Calculated properties

| Crystal | System | Method | Remark | lg of the substrate-to-substrate uptake rate ratio, Ru(0001) divided by SiOCH, T = 150 °C | lg of the substrate-to-substrate uptake rate ratio, Ru(0001) divided by SiOCH, T = 250 °C | lg of the substrate-to-substrate uptake rate ratio, Ru(0001) divided by SiOCH, T = 350 °C |
|---|---|---|---|---|---|---|
| bare Ru(0001) vs. methylated a-SiO2 as a SiOCH model (2.8 nm⁻² Si-CH3, 1.4 nm⁻² OH) | initial uptake of bis(cyclopentadienyl)ruthenium after the inhibitor aniline (100 Pa; a layer with a one-molecule gap in each cell wherever it stays), P_prec = 10 Pa | transition-state theory on optB88-vdW//r²SCAN+rVV10 (no better than guessing on published processes) | r2SCAN+rVV10 missed its lab check on sticking probabilities; first steps on ideal surfaces, not a film's selectivity; one patch of a glass that a learned potential made; the slab may have a lower form; this approach missed its lab check on selectivity; uptake on Ru(0001) may be too high; uptake on SiOCH is rough | 19.1 | 15.3 | 12.9 |